When single-atom In on a suspended graphene monolayer with a 21.8° misorientation tilt grain boundary built from pentagons and heptagons is calculated with rev-vdW-DF2 on r2SCAN+rVV10 geometries (remark: not checked against measurements), the barrier to cross the sheet from its landing position is 8.93 eV. When one Y atom on free-standing monolayer 1H-NbS2 with one S vacancy in the upper face is calculated with RPBE on rev-vdW-DF2 geometries (remark: not checked against measurements), the ΔE‡ for downward passage through the sheet, relative to the landing site on the upper face is 2.69 eV and the out-of-plane diffusion barrier across the sheet from the bottom side, from the landing site is 2.91 eV. When lone Au adatom on a suspended 1H-MoS2 sheet, one layer thick, with a 21.8° tilt boundary of pentagons and heptagons with Mo-Mo bonds is calculated with rev-vdW-DF2 on r2SCAN+rVV10 geometries (remark: not checked against measurements), the barrier to cross the sheet from its landing position is 2.13 eV. When one Na atom on a free-standing h-BN monolayer with a four-atom vacancy (one B atom plus its three nearest neighbors removed) is calculated with HSE06+rVV10 on r2SCAN+rVV10 geometries (remark: not checked against measurements), the barrier to cross the sheet from its landing position is 0.48 eV. When Cu single atom + V_Se(top) in free-standing GaSe monolayer is calculated with HSE06+rVV10 on r2SCAN+rVV10 geometries (remark: not checked against measurements; a trap on the path costs more to leave; from below, a trap on the path costs more to leave; leaving the opening costs more), the ΔE‡ for downward passage through the sheet, relative to the landing site on the upper face is 1.19 eV and the out-of-plane diffusion barrier across the sheet from the bottom side, from the landing site is 0.06 eV. We ran HSE06+rVV10 on r2SCAN+rVV10 geometries on isolated Ir atom on a suspended pristine 1T-ZrS2 monolayer (remark: not checked against measurements; may not be converged) and found that its barrier to cross the sheet from its landing position is 2.08 eV. We ran rev-vdW-DF2 on r2SCAN+rVV10 geometries on one Fe atom on free-standing monolayer GaSe with one Se vacancy in the upper face (remark: not checked against measurements; a trap on the path costs more to leave; from below, a trap on the path costs more to leave; leaving the opening costs more) and found that its ΔE‡ for downward passage through the sheet, relative to the landing site on the upper face is 0.98 eV and its out-of-plane diffusion barrier across the sheet from the bottom side, from the landing site is 0.27 eV. When Pb adatom on a free-standing graphene sheet with a C monovacancy edged by 3 N dopants, one on each rim site is calculated with HSE06+rVV10 on r2SCAN+rVV10 geometries (remark: not checked against measurements), the barrier to cross the sheet from its landing position is 6.27 eV. When one Zn adatom on unsupported monolayer graphene bearing a divacancy in the 555-777 configuration is calculated with rev-vdW-DF2 on r2SCAN+rVV10 geometries (remark: not checked against measurements), the barrier to cross the sheet from its landing position is 5.29 eV. We ran r2SCAN+rVV10 on one Ni atom on a perfect, vacancy-free 1H-MoS2 ML sheet (freestanding) (remark: not checked against measurements) and found that its barrier to cross the sheet from its landing position is 3.55 eV. When isolated Rh atom on a suspended pristine 1T-HfS2 monolayer is calculated with rev-vdW-DF2 on r2SCAN+rVV10 geometries (remark: not checked against measurements), the barrier to cross the sheet from its landing position is 2.30 eV. When one Nb atom on a perfect, vacancy-free 1H-MoTe2 ML sheet (freestanding) is calculated with r2SCAN+rVV10 (remark: not checked against measurements; the top is a crossing of two electronic states; a trap on the path costs more to leave; assumes that the spin changes freely), the barrier to cross the sheet from its landing position is 0.78 eV.